DFT results

GGA-PBEsol gives the (010) surface of FeAl3Si2 (space group Pbcn) (no spin) a work function of 4.40 eV.